DFT results

## CuBiV2O7 [C2]
DFT (PBEsol) results
avg. NN distance at the Cu site (4 neighbors): 2.061 Å

## monoclinic Cu3GeO4 [Cm, #8]
rev-vdW-DF2 results
avg. NN distance at the Cu site (4 neighbors): 2.018 Å